{"compound": "Ta4CoB", "space_group": "P4/mcc", "method": "DFT-r2SCAN", "shortest B–B distance [Å]": 2.47, "shortest Co–Co distance [Å]": 2.47, "nearest-neighbour bond length d(Ta–B) [Å]": 2.48}
{"compound": "CrFe", "space_group": "P4/nmm", "method": "DFT-r2SCAN", "shortest Fe–Fe distance [Å]": 2.47, "shortest Cr–Cr distance [Å]": 2.53}
{"compound": "YAuZn11", "space_group": "C2/m", "method": "DFT-r2SCAN", "shortest Zn–Zn distance [Å]": 2.54, "nearest-neighbour bond length d(Au–Zn) [Å]": 2.58, "nearest-neighbour bond length d(Y–Zn) [Å]": 3.14}
{"compound": "Rb3TlMn2Cl9", "space_group": "P-3m1", "method": "r²SCAN+U+rVV10", "nearest-neighbour bond length d(Mn–Cl) [Å]": 2.47, "nearest-neighbour bond length d(Tl–Cl) [Å]": 2.76, "nearest-neighbour bond length d(Rb–Cl) [Å]": 3.61}
{"compound": "Ca2MgSi2O7", "space_group": "P-42_1m", "method": "DFT-r2SCAN", "nearest-neighbour bond length d(Si–O) [Å]": 1.60, "nearest-neighbour bond length d(Mg–O) [Å]": 1.92, "nearest-neighbour bond length d(Ca–O) [Å]": 2.40}
{"compound": "HfZrTiPd4As4", "space_group": "Pm", "method": "DFT-r2SCAN", "nearest-neighbour bond length d(Pd–As) [Å]": 2.44, "nearest-neighbour bond length d(Hf–As) [Å]": 2.64, "nearest-neighbour bond length d(Ti–As) [Å]": 2.67, "nearest-neighbour bond length d(Zr–As) [Å]": 2.73}
{"compound": "CsSb(PO4)2", "space_group": "R-3", "method": "DFT-r2SCAN", "nearest-neighbour bond length d(P–O) [Å]": 1.48, "nearest-neighbour bond length d(Sb–O) [Å]": 1.96, "nearest-neighbour bond length d(Cs–O) [Å]": 3.14}
{"compound": "PbIn2UBr8", "space_group": "P-1", "method": "r²SCAN+U", "nearest-neighbour bond length d(U–Br) [Å]": 2.73, "nearest-neighbour bond length d(Pb–Br) [Å]": 2.98, "nearest-neighbour bond length d(In–Br) [Å]": 3.02}
{"compound": "Y4GaTeS2", "space_group": "P2/m", "method": "DFT-r2SCAN", "nearest-neighbour bond length d(Y–S) [Å]": 2.75, "nearest-neighbour bond length d(Y–Ga) [Å]": 2.87, "nearest-neighbour bond length d(Y–Te) [Å]": 3.01}
{"compound": "Ti10MnSb5", "space_group": "I422", "method": "DFT-r2SCAN", "nearest-neighbour bond length d(Mn–Sb) [Å]": 2.63, "shortest Ti–Ti distance [Å]": 2.63, "nearest-neighbour bond length d(Ti–Mn) [Å]": 2.76, "nearest-neighbour bond length d(Ti–Sb) [Å]": 2.76}
{"compound": "Pt2CuIn", "space_group": "I4/mmm", "method": "DFT-r2SCAN", "nearest-neighbour bond length d(Pt–Cu) [Å]": 2.76, "nearest-neighbour bond length d(Pt–In) [Å]": 2.76}
{"compound": "LiTl3Mn2Cl9", "space_group": "P-3m1", "method": "r²SCAN+U", "nearest-neighbour bond length d(Mn–Cl) [Å]": 2.41, "nearest-neighbour bond length d(Li–Cl) [Å]": 2.53, "nearest-neighbour bond length d(Tl–Cl) [Å]": 3.40}